First-principles data

| crystal | symmetry | case | theory | remark | result |
|---|---|---|---|---|---|
| Ir_i in a-Si:H ([H] = 10 at.%) | - | charge 0, mean over cells | r²SCAN | a learned potential made the glass | total magnetisation at the starting point of the migration path 1 μB; shortest interatomic distance to Ir in the initial state of migration 2.29 Å; elastic strain energy of the glass network at the start of migration 1.46 eV |
| 4H-silicon carbide | - | pair made of beryllium on the silicon site and an interstitial oxygen atom (Be_Si–O_i), 4H polytype, charge 0, on the Si site with 4 C at 1.89 to 1.90 Å, atom: C with 1 O at 1.58 Å and 3 Si at 1.86 to 2.00 Å, 1.6 Å from the defect | r2SCAN ΔSCF | such values missed their lab check | C 1s binding energy shift with respect to the corresponding site in the pristine bulk 1.91 eV; ΔE_B(C 1s) relative to the perfect-crystal C site average 1.93 eV; initial-state contribution to the C 1s core-level shift relative to the same site in the perfect crystal 1.95 eV; core-hole screening component of the carbon 1s XPS chemical shift vs. the same crystallographic site in the defect-free crystal -0.04 eV |
| diamond-cubic Ge | Fd-3m | Al on Ge's site next to S on Ge's site, at the measured lattice, charge 0, spin 1/2, about C3v symmetry | HSE06 | the cell is far too small for this state; sensitive to the k-mesh | net unpaired spin on all aluminum atoms combined 0.01 electrons; net unpaired spin on all germanium atoms combined 0.93 electrons; net unpaired spin on all sulfur atoms combined 0.06 electrons |
| amorphous HfO2 with 6.7 OH per nm², then with OH replaced by Cl at 3.3 per nm² | - | recoil ejection of Hf from the surface, kick along the outward normal to the Hf atom, which has 5 Hf-O and 2 Hf-Cl bonds to the surface and lies 3.39 Å below the highest atom, 1.19 nm² cell at 0 K, one trajectory after a recoil of 15.57 eV, the departing fragment being the kicked atoms with any ligands that hung on them, less any that have broken away | r2SCAN molecular dynamics | may be off, as the trajectory didn't conserve energy well; a learned potential made the glass | retarding force on the leaving fragment at 494.31 fs 4.47 eV/Å; retarding force on the leaving fragment at 556.88 fs 0.67 eV/Å |
| Si-Si bond of SiF2-Si on an edge of an H-terminated ten-atom silicon cluster (a (100) surface model), oxidized by H2O2 in the presence of HF in water | - | 3 further explicit waters, etchant at 1 mol/L, its parts already together, multistep oxidation | PBE0-D3(BJ)/SMD//B3LYP-D4 | this method missed its lab check; in ωB97M-V/SMD it lies below a neighboring minimum, so is no barrier from that side | G(TS1) − G(separated reactants) for Si–O bond formation with H transfer at 25 °C 42.1 kJ mol⁻¹ |
| the reaction Ir(CH2CHCH2)3* → Ir(CH2CHCH2)2(CH2CHCH)* + H* on Ir(111) precovered with 5.6 NH per nm² | - | 1.61 nm² cell | harmonic transition-state theory on rev-vdW-DF2 | this method missed its lab check on clean surfaces' barriers; the layer has a lower arrangement that the search missed; the search may have missed a lower arrangement of the layer; may be too fast, as any rise to the separated fragments isn't counted | 200 °C forward rate constant, log10(k/s⁻¹) 6.0; 300 °C forward rate constant, log10(k/s⁻¹) 7.2; 400 °C forward rate constant, log10(k/s⁻¹) 8.0; base-10 logarithm of the reaction probability per incident gas molecule at 300 °C, if not blocked by the layer -4.2 |
| lone Sb ad-atom on Rh(100) | - | - | RPBE | the same calculation in r2SCAN+rVV10 missed its lab check on barriers | minimum activation energy for surface diffusion by hopping 0.943 eV; activation energy for adatom exchange with a surface atom 1.438 eV |
| amorphous indium gallium zinc oxide with an atomic ratio of In:Ga:Zn = 2:3:1 | - | O atom (bonded to 2 In and 1 Ga; 3.11 Å from the defect) at interstitial H (charge -1; as H on metal; nearest metals In at 1.9 Å, In at 1.9 Å, In at 2.8 Å, Ga at 3.0 Å and Ga at 3.1 Å) | HSE06 on r2SCAN geometries | such values missed their lab check; a learned potential made the glass; usually not the lowest form at this charge; includes a lasting rearrangement of the glass | oxygen-17 quadrupolar coupling C_Q 5.33 MHz |
| the gas-phase protolysis NbH2Cl3 + H2 → NbH3Cl2 + HCl | - | - | transition-state theory with Eckart tunneling on r2SCAN-D4//ωB97X-D3(BJ) | the same calculation in ωB97M-V missed its lab check on rates | log₁₀ of the second-order rate constant (cm³ molecule⁻¹ s⁻¹) in the infinite-pressure limit at 100 °C -29.1; log₁₀ of the second-order rate constant (cm³ molecule⁻¹ s⁻¹) in the infinite-pressure limit at 200 °C -25.5; log₁₀ of the second-order rate constant (cm³ molecule⁻¹ s⁻¹) in the infinite-pressure limit at 300 °C -23.2; log₁₀ of the second-order rate constant (cm³ molecule⁻¹ s⁻¹) in the infinite-pressure limit at 400 °C -21.5 |
| Nb2O5 (amorphous) | - | reaction Nb-O + H2 → Nb-H + H-O of one molecule with one Nb-O bond, at one 3.99 Å bond picked for a low transition state, with the attacked Nb bonded to 6 O, and the leaving O to 2 Nb at angles of 55° and 167° to the bond | rev-vdW-DF2 on r2SCAN+rVV10 geometries | barely checked against measurements; a learned potential made the glass; other bonds change too; probably about 0.2 eV too low, to judge by coupled cluster on molecules; the search is unsure in glasses with a metal; reducing the cations instead may be far more favourable; the attacked bond doesn't fully break | ΔE‡ relative to the molecule's lowest minimum beside the bond 0.63 eV |
| OH-terminated m-ZrO2(-111) (4.5 bridging OH nm⁻²) | - | C atom (bonded to H, O and C, and to O of the surface) of intact adsorbed MeCHO, coverage 0.75 per nm² | r2SCAN+rVV10 | a bond of the surface opens | r(C-H) 1.10 Å; r(C-O) 1.36 Å; r(C-C) 1.51 Å; C(adsorbate)-O(surface) bond distance 1.49 Å; z − z(top heavy atom of the adsorbate-free surface) 1.3 Å |
| Si32C16O48H32 supercell representing OSG (SiCOH) with one CH2 bridge per three oxygen bridges | - | reaction Si-O + CH3OH → Si-OCH3 + H-O of one molecule with one Si-O bond, at one 1.64 Å bond picked for a low transition state, with the attacked Si bonded to 3 O and 1 C, and the leaving O to 2 Si at an angle of 131° to the bond | r2SCAN on r2SCAN+rVV10 geometries | barely checked against measurements; the glass is a bond-switching model; probably about 0.2 eV too low, to judge by coupled cluster on molecules; the highest of 2 saddles | ΔE‡ (relative to the separated gas molecule and glass) 1.16 eV; ΔE‡ relative to the molecule's lowest minimum beside the bond 1.47 eV |
| an As vacancy near the interface of pseudomorphic In0.5Ga0.5As on InP(001) | - | 0.8 Å into the In0.5Ga0.5As from interface 1, at a site bonded to 1 Ga + 3 In | r²SCAN | one site in one model; shallow levels aren't counted | lowest-energy charge state over the entire In0.5Ga0.5As bandgap 1 e |
| (CH3)3CN-precovered Mo(110) (2.9 (CH3)3CN per nm²) with adsorbed HCOOH | - | 1.75 nm² cell | rev-vdW-DF2 | - | net adsorbate charge (Bader partitioning of the electron density) -1.05 e; change in work function due to adsorption -0.10 eV; highest adsorbate normal-mode frequency (harmonic approximation) 3464 cm-1 |
| gallium arsenide | - | pair made of oxygen on the arsenic site and a vacancy on the gallium sublattice (OAs–VGa), net spin 1 μB at charge -1 and 0 μB at charge -2 | HSE06 | such barriers missed their lab check, and real ones can be far lower | classical barrier for electron capture at charge state -1 (configuration-coordinate diagram) 0.30 eV; Marcus barrier height for electron trapping at the defect with charge -1 0.60 eV; activation barrier for capture of a hole at charge -2, Marcus model 0.13 eV |
| the reaction Cu(C2H5)* → Cu* + C2H5* on Al/Cu-terminated η2-CuAl(001) (axes b < c < a) | - | - | harmonic transition-state theory on optB88-vdW//rev-vdW-DF2 | the same calculation in rev-vdW-DF2 missed its lab check on barriers | 200 °C forward rate constant, log10(k/s⁻¹) 6.9; 300 °C forward rate constant, log10(k/s⁻¹) 8.0; 400 °C forward rate constant, log10(k/s⁻¹) 8.7; log10 k_b (s⁻¹ per site, unit coverages) at 300 °C 7.4 |
| the aqueous cleavage of the Si-O bond of SiF3-OSi(OH)3 (a cluster model of SiO2) by F⁻ | - | no further explicit waters, etchant at 1 mol/L, associative path | ωB97M-V/C-PCM//B3LYP-D4 | this method missed its lab check; rough, as its top isn't a saddle; with so few waters the barrier may be far off | Gibbs energy of activation at 25 °C taken as the largest increase from the reactants or any preceding minimum 165.8 kJ mol⁻¹; log10 of the reaction rate per bond in 1/s from the Eyring equation at 25 °C with 1 M etchant -16.2 |
| zinc oxide | - | iridium on the zinc site (IrZn), charge +1, spin 1, about Cs symmetry, nucleus: O with 4 Zn at 1.95 to 1.97 Å, 4.97 Å from the atom with the most spin, mean of 2 alike | r2SCAN on HSE06 geometries | - | ¹⁷O nuclear quadrupole coupling e²Qq/h -0.45 MHz; spin density integrated over the atom's Voronoi cell 0.007 electrons |
| free-standing (001) slab of antipolar orthorhombic (Pbca) Hf0.5Zr0.5O2 with 6 cation layers | - | indexed on a 10.0 × 5.2 × 5.1 Å cell, Hf and Zr in alternate planes, bare, doped with 1 La for Hf and 1 interstitial H per 53 Å² cell, dopants in the middle layers | r2SCAN+rVV10 | not checked against measurements; the k-mesh can miss a band edge | ionization energy of the surface with the higher vacuum level 7.09 eV; lower of the two faces' vacuum levels minus the valence band edge energy 6.92 eV; electron affinity of the surface with the higher vacuum level 3.10 eV; E_vac − E_CBM on the side where the vacuum level is lower 2.93 eV; computed band gap E_g (counting any surface states) 3.99 eV |
| aqueous [Hf(C6H5O)(OH)(H2O)6]²⁺ | - | dodecahedral, singlet, ligand bound by 1 phenolic O; ligand, in any protonation state: phenolate | ωB97M-V/SMD//B3LYP-D4 with 12 explicit outer waters | - | net IAO charge on the outer-sphere waters 0.62 e |
| zincblende SiGe | F-43m, cubic | cobalt on the silicon site (CoSi), an ordered alloy, charge -1, spin 1, about Cs symmetry, nucleus: Si with 4 Ge at 2.39 to 2.41 Å, 3.96 Å from the atom with the most spin | HSE06 | - | spin density integrated over the atom's Voronoi cell 0.003 electrons; local s-channel spin population (PAW-sphere projection) 0.002 electrons; p-projected spin magnetization within the atom's PAW sphere 0.002 electrons; d-orbital spin population in the atom's PAW sphere -0.001 electrons |
| gas-phase dissociative ionization e⁻ + SeCl(NMe2) → SeCl + NMe2⁺ (rearranged) + 2 e⁻ | - | - | PBE0-D3(BJ)//ωB97X-D3(BJ) | not checked against measurements | minimum energy thermochemically required for the reaction at 0 K 8.16 eV |
| gold | Fm-3m, cubic | free-standing (111) slab, 1.19 nm thick,, 5 atomic layers, with 6.8 O atoms/nm² adsorbed in an ordered layer on the top face, 300 K, current along [10-1] | PBEsol on rescaled r2SCAN geometries | not checked against measurements; partly reconstructed from the ideal cut | Sharvin conductance per unit width 9.08 G₀/nm; ballistic electrical conductance divided by cross-section area 0.597 ×10¹⁵ S/m²; specific ballistic conductance (G/A) divided by its bulk value 0.650; fraction of bulk conductivity at the same constant scattering time 0.486; ballistic conductance ratio G/G_clean (same crystallographic direction) 0.636 |
| amorphous gallium-zinc oxide (5:1 Ga:Zn) | - | Zn atom (bonded to 4 O; 3.74 Å from the defect) at interstitial H (charge -1; as a hydroxyl; nearest metals Ga at 2.3 Å, Ga at 2.4 Å, Ga at 2.6 Å, Zn at 2.7 Å and Ga at 3.1 Å) | LAK on r2SCAN geometries | such values missed their lab check; a learned potential made the glass; metals trap two of the electrons | ⁶⁷Zn quadrupole coupling C_Q (eQV_zz/h) 36.0 MHz |
| cubic yttrium oxide | - | pair made of germanium on the yttrium site and a vacancy on the oxygen sublattice (GeY–VO), charge -1, on the Y site with 6 O at 2.25 to 2.33 Å, atom: Ge with 2 O at 1.91 to 1.92 Å and 2 Y at 3.00 to 3.01 Å, part of the defect | r²SCAN | - | QTAIM atomic charge of Ge in the ground state 0.15 e |
| clean InN (10-10) | - | reaction Ga(C2H5)3(g) → Ga(C2H5)2* + C2H5* (dissociative adsorption; Ga(C2H5)2 goes to the N atom and C2H5 to the In atom) at two top atoms that face each other across a trough (bare In and bare N), 1.61 nm² cell | rev-vdW-DF2//r2SCAN+rVV10 | r2SCAN+rVV10 missed its lab check on barriers | surface reaction barrier from the adsorbed reactant, E_act 0.04 eV; ΔE‡ measured from the infinitely separated reactants -1.76 eV; E_a,rev 0.32 eV |
| amorphous indium-zinc oxide (5:1 In:Zn) | - | In atom (bonded to 5 O at 2.04 to 2.18 Å), defect-free, quenched sample 5 | r²SCAN | such values missed their lab check, which had only other elements; a learned potential made the glass | quadrupole coupling constant C_Q of ¹¹⁵In 167 MHz; electric-field-gradient (EFG) asymmetry η 0.53 |
| Sr-Ta co-doped m-HfO2 (P21/c), 6.25 cat% Sr and 12.5 cat% Ta | - | stress-free, one quasi-random Hf26Ta4Sr2O64 cell | LDA | not checked against measurements | orientationally averaged ε_∞ 5.07 |
| HfZrO4 | Pc | Al on Hf's site next to Ti on Hf's site, an ordered alloy, in its lowest form at each charge | r²SCAN | its two charges lie on unlike sites or axes; not checked against measurements | E(2-/-) - E_VBM 3.49 eV; pressure dependence of the (-1/-2) level above E_V, d(E_T − E_V)/dP 29 meV/GPa; pressure coefficient of the depth of the (-1/-2) charge transition level below the conduction band edge -16 meV/GPa |
| gaseous Fe(CO)5 | - | name: pentacarbonyliron | CCSD(T)//ωB97X-D3(BJ) | a large triples correction | IE_ad 7.95 eV |
| monoclinic ZrO2, space group P21/c, anion-doped with nitrogen (3.12% of anion sites) and containing 1.56% compensating oxygen vacancies | - | clamped to the polar phase's (001) plane at +2% biaxial strain, in its own lowest orientation, Zr32O61N2 cell | r2SCAN+rVV10 | not checked against measurements | relative energy (polar Pca2_1 film = 0) -72.5 meV per formula unit |
| clean (0001) surface of cobalt | - | surface Co atom (bonded to 9 Co, and to I of the adsorbate; 0.1 Å above the adsorbate-free surface's top heavy atom; one of 4 alike) beside intact adsorbed SiH2I2, coverage 1.19 per nm² | r2SCAN on r2SCAN+rVV10 geometries | at best metastable, as a reacted form is lower | atoms-in-molecules (AIM) charge on Co in the ground state -0.01 e; QTAIM charge of Co in the presence of the core hole, including the hole's charge -0.09 e; Co local magnetic moment (spin part, ground state) 1.76 μB; local spin moment of Co in the presence of the core hole 0.46 μB |